{"compound": "TaNi3Si5", "space_group": "Imm2", "method": "LAK", "electronic density of states near the Fermi level (within about 0.2 eV) [states/eV per atom]": 0.394}
{"compound": "CoNi₃Ag₂", "space_group": "P3m1", "method": "EAM (force field)", "modulus of rigidity (Hill average) [GPa]": 40.37, "Hill Young's modulus E_H [GPa]": 109.1, "C11 [GPa]": 183.2, "C12 [GPa]": 92.28, "C13 [GPa]": 83.40, "C33 [GPa]": 221.3}
{"compound": "MnPt₇", "space_group": "I4/mmm", "system": "+2.25% uniaxial strain along [001], other dimensions held", "method": "PBEsol", "remark": "doubtful: the k-mesh, or the interpolation on it, may be too coarse", "E_strained − E_unstrained [meV/atom]": 7.846, "σ_uniaxial (tensile > 0) [GPa]": 7.480}
{"compound": "La2MnFeO6", "space_group": "R-3", "method": "SevenNet-l3i5 (machine-learned potential)", "average volume per atom [A^3/atom]": 12.5}